Simulation summary

formula; symmetry; system; theory; remark; result; lab value
211 MAX phase AlZr2C; -; neutral Al monovacancy, calculated in a cell of 32 atoms; DFT-r2SCAN; -; "average outward breathing displacement of the defect's nearest neighbours -0.003 angstrom; maximum host-atom displacement Δr_max 0.188 angstrom"; -
Fe3Sn; Fm-3m; -; SCAN; -; "D(E) averaged from about 0.2 eV below to about 0.2 eV above EF 0.840 states/eV per atom; Fermi-surface average of vF 3.363 10⁵ m/s; spin polarisation near the Fermi level -57.32 %; highest spin moment of any atom 2.673 μ_B"; Fe3Sn (D0_19, P63/mmc): ordered moment = 2.27 μB (for Fe, 77 K)
H2Cd2O2BrCl; P3m1; (11-20) surface, 9.2 Å film; DFT-r2SCAN; -; IP 7.1 eV; -
BiSbAsPO8; Pm, no. 6; -; DFT-PBEsol; -; average volume per atom 14 Å^3/atom; -
TiS2; Pca21; (100) surface, 12.2 Å film; DFT-r2SCAN; -; electron affinity 4.0 eV; -
ordered GaSe0.5S0.5; -; free-standing 2D crystal; DFT-PBEsol; doubtful; IP 5.6 eV; -
CrSeTe; P3m1; sheet, 3 layers; rev-vdW-DF2; -; calculated energy band gap 0.0 eV; -
AlSb; F-43m; (110) surface, 17.6 Å film; DFT-PBE; -; γ_surf 0.6 J/m^2; -